Simulation summary

1. Mg6Pd2Cu (space group P-3m1), Fe_Cu center, 1 in every 4 substituted: PET-OMat-S (machine-learned potential) substitution energy E_sub 1.23 eV
2. SnGeSi10 (space group P3m1), C_Si center (site 9 of 10), 1 in every 40 substituted: rev-vdW-DF2 (remark: doubtful: it includes the strain energy of another functional's geometry) substitution energy E_sub 2.22 eV
3. ZrTi2InB (space group P2/m), Nb_Zr center, 1 in every 6 substituted: SevenNet-l3i5 (machine-learned potential) substitution energy E_sub 0.47 eV
4. Sc5Si2Sb (space group Fmmm), Ta_Sc center (4-fold site), 1 in every 20 substituted: r2SCAN+SOC (remark: doubtful: it includes the strain energy of another functional's geometry) substitution energy E_sub 0.59 eV
5. Mg7In (space group Fm-3m), Sn substituting for In, 1 in 8: r2SCAN+SOC (remark: doubtful: it includes the strain energy of another functional's geometry) substitution energy E_sub 0.01 eV
6. GaS (space group R-3m), Cd substituting for Ga, 1 in 14: DFT (LDA) (remark: doubtful: it includes the strain energy of another functional's geometry) substitution energy E_sub 1.16 eV
7. YAg2Al (space group Fm-3m), Au substituting for Ag, 1 in 32: DFT-r2SCAN substitution energy E_sub -0.89 eV
8. Hf5GaSb3 (space group P63/mcm), Sn_Sb center, 1 in every 12 substituted: optB88-vdW (remark: doubtful: it includes the strain energy of another functional's geometry) substitution energy E_sub 0.00 eV